Computed values

crystal & symmetry & functional & calculated smallest valence-to-conduction band gap at the same k-point [eV] & hole effective mass (harmonic mean over directions) [m_0] \\
\hline
Bi5SbS2Te7 & Cm & HISS & 1.107 & 0.275 \\